Computed values

[PBEsol] AlF6Y (Fm-3m, no. 225), -1.5% (001) biaxial strain (remark: without LO-TO splitting): highest-frequency Γ mode without LO–TO splitting = 680 cm-1
[r2SCAN] HgO8W2Zn3 (P1, no. 1), uniaxially strained by -1.2% along [001] (remark: without LO-TO splitting): highest-frequency Γ mode without LO–TO splitting = 911 cm-1
[LDA] BiCa2MgN (P4/mmm, no. 123) (remark: without LO-TO splitting): highest-frequency Γ mode without LO–TO splitting = 434 cm-1
[PET-OMat-S (machine-learned potential)] ZrTe (Pnma), on the lattice of TiTe (remark: without LO-TO splitting): highest-frequency Γ mode without LO–TO splitting = 267 cm-1
[PET-OMat-S (machine-learned potential)] LiNi7 (Fm-3m, no. 225) (remark: without LO-TO splitting): highest-frequency Γ mode without LO–TO splitting = 477 cm-1
[r2SCAN] wurtzite-derived N3PZn2, +1% (010) biaxial strain (remark: without LO-TO splitting): highest-frequency Γ mode without LO–TO splitting = 978 cm-1
[PBEsol] AgCuZr (I4mm, no. 107) (remark: without LO-TO splitting): highest-frequency Γ mode without LO–TO splitting = 213 cm-1
[r2SCAN] BiF8Na5 (C2/m, no. 12), cell parameters taken from Ag5BiF8 (remark: without LO-TO splitting): highest-frequency Γ mode without LO–TO splitting = 423 cm-1
[r2SCAN] CGeSi6 (P3m1, no. 156), +1.5% (0001) biaxial strain (remark: without LO-TO splitting): highest-frequency Γ mode without LO–TO splitting = 639 cm-1
[PBEsol] Sn2Pb2CGe3 (Pmm2) (remark: without LO-TO splitting): highest-frequency Γ mode without LO–TO splitting = 392 cm-1
[PET-OMat-S (machine-learned potential)] CaMgTe2 (P4/mmm, no. 123) (remark: without LO-TO splitting): highest-frequency Γ mode without LO–TO splitting = 191 cm-1
[HSE06] BaGeZn (P63/mmc, no. 194) (remark: without LO-TO splitting): highest-frequency Γ mode without LO–TO splitting = 189 cm-1